Computed values

Within r2SCAN meta-GGA, the (100) CaPt2GaSi surface in P4/nmm, tetragonal (4.1 Å thin film) (remark: doubtful) is found to have an electronic density of states near the Fermi level (within about 0.2 eV) of 0.496 states/eV per atom. A Ta atom occupying a Ga lattice site in alpha-Ga2O3 in R-3c, rhombohedral (1 out of 16) was studied in r2SCAN meta-GGA (remark: doubtful: the moment doesn't fit the electron count, so bands are partly filled on this k-mesh), where its total spin moment ms of the cell equals 1.482 μB and its highest spin moment of any atom equals 0.730 μB. Within DFT (PBEsol), Ta2NiSi2 in C2/m is found to have an incompressibility of 231 GPa. Within DFT-LDA, Sn4S4TeSe3 in Pm is found to have an electronic density of states near the Fermi level (within about 0.4 eV) of 0.120 states/eV per atom.